First-principles data

When the (110) half-Heusler HfPtSn surface is calculated with r2SCAN, the surface energy is 2.0 J m-2. When tetragonal hafnium titanate (I4$_1$md) is calculated with r2SCAN, the V/N is 11 Å³/atom.